DFT results

DFT-r2SCAN gives V3Si in I-4 (on the lattice of Nb3Si) an average nearest-neighbor distance ⟨dNN⟩ of 2.578 Å and a mean radius of the first coordination shell around the vanadium site of 2.896 Å.
DFT-r2SCAN predicts that Ag2SiO3 in P212121 (+1.5% biaxial strain in the (001) plane, other dimensions held) has an average nearest-neighbor distance ⟨dNN⟩ of 1.834 Å, a minimum first-shell coordination distance d_min of Ag of 2.157 Å and a longest Ag–X distance (X = first-shell neighbor) of 2.943 Å.